Simulation summary

1. BaMoAsO6 (No. 162): PBEsol volume 14.3 Å³ per atom